## initially bare MgO(100) with 8.5 O per nm² removed and 2 F put in place of each, 1.41 nm² surface cell
r2SCAN+rVV10 results
remark: a rebuilt layer, which a real surface needn't reach; from a provisional projection
F-Mg ICOHP (avg.), added F attached to 4 Mg: -1.02 eV
mean F-Mg bond order (ICOBI) for added F bonded to 4 Mg: 0.08